First-principles data

Compound; Case; Method; Remark; E_mix (reference: CrCl₃ and CrBr₃ sheets of the same type) [meV atom⁻¹]
ordered CrBr₀.₅Cl₂.₅; isolated sheet; SevenNet-l3i5 (machine-learned potential); doubtful: the cell and its end members may not have kept one structure; 5.889